{"compound": "Ba3Sr3AgZn2", "space_group": "P31m", "system": "neutral Sr antisite on the Ba site, 27-atom cell, chemical potentials of the pure elements", "method": "HSE06", "remark": "doubtful: it includes the strain energy of another functional's geometry", "formation energy E_f [eV]": -0.10}